Calculated properties

- tetragonal Rb2TaSI5 (I4mm, tetragonal): PBEsol volume 38.3 Å3/atom
- tetragonal LaV2Si2C (P4/mmm, tetragonal): PET-OMAD-S (machine-learned potential) volume 15.0 Å3/atom
- rhombohedral CdInAsS (R3m, rhombohedral), uniaxially strained by -1.5% along [0001]: PBEsol volume 26.3 Å3/atom
- trigonal ordered Cd0.25Zn0.75S0.75Te0.25 (P3m1, trigonal), uniaxially strained by -0.75% along [1-100]: Stillinger-Weber (force field) volume 23.2 Å3/atom